Computed values

formula  space group  case  theory  remark  result
TiMoN2  P-3m1  +0.5% biaxial strain in the (0001) plane  PBE  doubtful  density of states within about 0.2 eV of the Fermi level 0.302 states/eV per atom
ScTeCl  -  nanosheet  r²SCAN+rVV10  -  mean electron mass 0.87 m_e